When a Zn atom (with a share of the trapped electrons; neighbours O at 1.95 and 1.97 Å; H at 1.61 Å; nearest metal In at 2.63 Å; 1.61 Å from the defect) at an O vacancy holding one H (charge -1; as H on metal; the missing O was bonded to 2 In and 2 Zn; nearest metals Zn at 1.8 Å, Zn at 2.0 Å, In at 2.1 Å, In at 2.6 Å and Zn at 3.8 Å) in amorphous InGaZnO4 is calculated with r²SCAN (remark: a learned potential made the glass; it may ionize in a larger cell; metals trap two of the electrons, and in HSE06 such forms are almost never as stable as charge +1), the ns(defect) − ns(no defect) within the same atom's sphere is 0.10.
We ran r²SCAN on an In atom (with a share of the trapped electrons; neighbours O at 2.14, 2.16, 2.17 and 2.22 Å; nearest metal In at 2.93 Å; 1.98 Å from the defect) at an O vacancy (charge 0; the missing O was bonded to 2 In and 1 Zn; nearest metals In at 2.0 Å, In at 2.1 Å, Zn at 2.6 Å, Zn at 2.8 Å and Zn at 3.4 Å) in a-InZnO (In:Zn = 1:3) (remark: a learned potential made the glass; it may ionize in a larger cell) and found that its ns(defect) − ns(no defect) within the same atom's sphere is 0.07.